{"formula": "rutile GeO2", "case": "F_O-V_Ge complex, charge -2, spin 1/2, about Cs symmetry, nucleus: Ge with 6 O at 1.86 to 1.91 Å, 1.91 Å from the atom with the most spin", "xc": "PBEsol on HSE06 geometries", "quadrupole coupling eQVzz/h of ⁷³Ge [MHz]": 9.91, "net spin on the atom (in its Voronoi cell) [electrons]": -0.006}
{"formula": "Si2N2O", "sg": "Cmc21", "case": "Ge on Si's site, charge -1, spin 1/2, about C1 symmetry, nucleus: Ge with 1 O at 1.89 Å and 3 N at 1.89 to 1.95 Å, part of the defect and with the most spin", "xc": "PBEsol on HSE06 geometries", "remark": "this charge is never the stable one", "quadrupole coupling eQVzz/h of ⁷³Ge [MHz]": 20.7, "net spin on the atom (in its Voronoi cell) [electrons]": 0.394}
{"formula": "monoclinic ZrO2", "sg": "P21/c", "case": "Ge on Zr's site, charge +1, spin 1/2, about C1 symmetry, nucleus: Ge with 6 O at 1.85 to 2.18 Å, part of the defect, 2.88 Å from the atom with the most spin", "xc": "HSE", "quadrupole coupling eQVzz/h of ⁷³Ge [MHz]": -23.0, "field-gradient asymmetry η": 0.06, "net spin on the atom (in its Voronoi cell) [electrons]": -0.003, "net p spin on the atom (in its PAW sphere) [electrons]": -0.002, "net d spin on the atom (in its PAW sphere) [electrons]": -0.001}
{"formula": "cubic In2O3", "case": "Ge_In-N_O complex, charge +3, spin 1/2, on the In site with 6 O at a mean 2.19 Å, about C1 symmetry, nucleus: Ge with 4 O at 1.84 to 1.93 Å and 1 N at 1.87 Å, part of the defect, 1.87 Å from the atom with the most spin", "xc": "r2SCAN on HSE06 geometries", "quadrupole coupling eQVzz/h of ⁷³Ge [MHz]": -16.2, "net spin on the atom (in its Voronoi cell) [electrons]": -0.005}
{"formula": "beta-Si3N4", "case": "Ge_Si-V_Si complex, charge -1, spin 1/2, about C1 symmetry, nucleus: Ge with 4 N at 1.80 to 1.87 Å, part of the defect, 3.73 Å from the atom with the most spin", "xc": "HSE", "quadrupole coupling eQVzz/h of ⁷³Ge [MHz]": -42.9, "field-gradient asymmetry η": 0.59, "net spin on the atom (in its Voronoi cell) [electrons]": 0.000}
{"formula": "low quartz (SiO2)", "case": "Ge_Si-O_i complex, charge -1, spin 1/2, about C1 symmetry, nucleus: Ge with 5 O at 1.76 to 1.91 Å, part of the defect, 1.91 Å from the atom with the most spin", "xc": "DD-PBE0 on HSE06 geometries", "quadrupole coupling eQVzz/h of ⁷³Ge [MHz]": -17.6, "net spin on the atom (in its Voronoi cell) [electrons]": -0.024}
{"formula": "2H-AlN", "case": "Ge_N defect, charge 0, spin 1/2, about C1 symmetry, nucleus: Ge with 4 Al at 2.24 to 2.28 Å, part of the defect and with the most spin", "xc": "HSE", "quadrupole coupling eQVzz/h of ⁷³Ge [MHz]": -134, "field-gradient asymmetry η": 0.11, "net spin on the atom (in its Voronoi cell) [electrons]": 0.456, "net s spin on the atom (in its PAW sphere) [electrons]": 0.004, "net p spin on the atom (in its PAW sphere) [electrons]": 0.315, "net d spin on the atom (in its PAW sphere) [electrons]": 0.003}
{"formula": "alpha-Al2O3", "case": "Ge_Al-V_Al complex, charge +1, spin 3/2, about C3 symmetry, nucleus: Ge with 6 O at 1.86 to 1.94 Å, part of the defect, 3.82 Å from the atom with the most spin", "xc": "PBEsol on HSE06 geometries", "remark": "a state with opposed spins is lower; the ground state is unsure", "quadrupole coupling eQVzz/h of ⁷³Ge [MHz]": -5.27, "net spin on the atom (in its Voronoi cell) [electrons]": -0.001}